Within rev-vdW-DF2, the band of the symmetric Sn-H stretch of SnH3 bonded to Si (one mode per cell) at the reacting site after the step SnH4(g) → SnH3* + H* (at two bonded surface atoms (bare Si and bare Si)) on otherwise H-passivated (110) surface of Si (A_cell = 1.3 nm²) (remark: the product may have lower forms) is found to have a mean bond length ⟨r⟩ of the stretching bonds of 1.729 Å.
The band of the Si-O stretch of OH bonded to Si (mixed with the motion of the slab's own bonds; the lower in wavenumber of 2 such; 4 modes per cell) at the reacting site before the step O-H* + O-Ru(C5H5)* → (O)2Ru* + CpH (earlier: RuCp2 binds at O-H and loses Cp as CpH) on amorphous SiO2 with 4.1 OH per nm² (1.5 nm² cell) was studied in rev-vdW-DF2 (remark: one small patch, and a learned potential made the glass), where its mean bond length ⟨r⟩ of the stretching bonds equals 1.637 Å.
The band of the Si-N stretch of NH2 bonded to Hf and Si (4 modes per cell) at the reacting site before the step N-H* + N-HfCl3* → (N)2HfCl2* + HCl (earlier: HfCl4 binds at N-H and loses Cl as HCl) on β-Si₃N₄(0001) with surface densities of 6.0 nm⁻² for NH₂ and 6.0 nm⁻² for NH (A_cell = 1.5 nm²) was studied in r2SCAN+rVV10, where its mean bond length ⟨r⟩ of the stretching bonds equals 1.758 Å, its Cartesian interatomic force constant along the bond equals 16.5 eV/Å² and its relative contribution of the named vibration to the band equals 67 %.
Within rev-vdW-DF2, the band of the C-C stretch of CH2 bonded to C and Ru (mixed with the umbrella of CH3 bonded to C; scissor of CH2 bonded to C and Ru; the higher in wavenumber of 2 such; one mode per cell) at the reacting site after the step Ru(dmbd)(CO)3 → Ru(dmbd)(CO)2* + CO (dmbd = 2,3-dimethylbutadiene) on hydroxylated alpha-Al₂O₃ (0001) carrying 15.3 × 10¹⁴ bridging OH/cm² (A_cell = 1.4 nm²) (remark: the product may have lower forms) is found to have a mean bond length ⟨r⟩ of the stretching bonds of 1.441 Å.
The band of the symmetric Mo-Si stretch of SiH bonded to four Mo (one mode per cell) at the reacting site before the step SiH2* → SiH* + H* (earlier: SiH4 dissociates at its bond to H, then the fragment gives H to the face) on bare Mo(110) (1.1 nm² cell) was studied in rev-vdW-DF2, where its mean bond length ⟨r⟩ of the stretching bonds equals 2.610 Å.